Simulation summary

When ZrCo3Ni3Si6 (Cmm2) is calculated with LDA (remark: doubtful: it includes the strain energy of another functional's geometry), the energy of mixing from ZrCo6Si6 and ZrNi6Si6 in the P6/mmm structure is 8.025 meV/atom.